First-principles data

| compound | symmetry | system | theory | result |
|---|---|---|---|---|
| Lu2AlWN5 | C2/m | spin-restricted | r²SCAN | density ρ 8.38 g cm⁻³; crystal binding energy relative to isolated atoms 6.21 eV atom⁻¹ |
| H6B8O15 | Aem2 | - | r2SCAN+rVV10 | shear modulus μ 109 GPa; Young modulus 244 GPa |
| YCuAlP | Pmmn | - | r2SCAN+rVV10 | density ρ 4.77 g cm⁻³; decomposition energy ΔEd (compound minus competing phases) 47 meV/atom; crystal binding energy relative to isolated atoms 4.95 eV atom⁻¹; DOS at the Fermi level 0.15 per eV per atom |
| (114)-oriented Mn3Ir surface | I4/mmm | - | r²SCAN | γ_surf 1.9 J m-2 |
| Mg2Si3Te6S2 | C2 | - | r2SCAN+rVV10 | E_f -0.5 eV atom⁻¹ |
| BeB2O4 | I-4 | - | r²SCAN | density ρ 3.25 g cm⁻³; decomposition energy ΔEd (compound minus competing phases) 62 meV/atom; crystal binding energy relative to isolated atoms 6.58 eV atom⁻¹ |
| CsAgF6 | R-3 | - | HSE06 | E_f -1.3 eV atom⁻¹ |
| BiCoMn2O6 | Pc | - | r2SCAN+U+rVV10 | atomic volume 11 Å³ per atom |